Mg–Hf pair (neutral atoms, isolated), lowest-energy state found, classical scattering from the repulsive branch, as a function of c.m. collision energy by scalar-relativistic Hartree-Fock (remark: not checked against measurements) -> diffusion cross section at 100 eV 3.89 Å², diffusion cross section at 300 eV 2.23 Å², diffusion cross section at 1000 eV 1.13 Å², diffusion cross section at 3000 eV 0.567 Å²
TiI4* + H* -> TiI3* + HI* step on the Al-terminated Al3Ti(110) slab by harmonic transition-state theory on rev-vdW-DF2 (remark: this method missed its lab check on barriers; probably too high; only an estimate, as no saddle converged) -> log10 of the forward rate constant in site⁻¹ s⁻¹ at 200 °C and unit coverages -3.1, log10 of the forward rate constant in site⁻¹ s⁻¹ at 300 °C and unit coverages 0.2, log10 of the forward rate constant in site⁻¹ s⁻¹ at 400 °C and unit coverages 2.5, log10 of the reverse rate coefficient in s⁻¹ per surface site at 300 °C, for unit coverages of the reacting species 10.2
F on O's site in amorphous InGaZnO4, at an O site originally bonded to Ga at 1.88 Å, Zn at 2.06 Å, Ga at 2.15 Å, In at 2.18 Å, Fermi level at the conduction band minimum, against ½F2 and ½O2 by DFT-HSE06 (remark: a learned potential made the glass; not checked against measurements; one site in one model; may include the glass's own relaxation) -> defect formation energy E^f[X^q] for q = +1 -1.40 eV
the intermediate in the aqueous cleavage of the Si-O bond of Si(OSiH3)(OH)2-OSiH3 (a cluster model of SiO2) by H2SO4, 3 further explicit waters, etchant at 1 mol/L, its parts already together, associative path; at this point: adduct by B3LYP-D4/C-PCM -> Si-O bond distance (bond to the leaving group) 1.906 Å